We ran HSEsol on ordered PbS0.375Se0.625 (P2/m, #10) and found that its theoretical smallest direct gap is 0.555 eV.
We ran revPBE on IrPt2TiSi4 (Pm, #6) and found that its density of states within about 0.2 eV of the Fermi level is 0.353 states/eV per atom.